Computed values

| Compound | System | Theory | Remark | (+1/-1) thermodynamic transition level below the conduction band edge [eV] |
|---|---|---|---|---|
| O-site F dopant in low-density a-InGaZnO4 (5.24 g/cc) | first shell of the O site before the defect is introduced: Ga at 1.82 Å, Zn at 1.90 Å, In at 2.11 Å | hybrid DFT (HSE06) | a learned potential made the glass; not checked against measurements; one site in one model; in a larger cell the conduction band may take its electrons | -0.24 |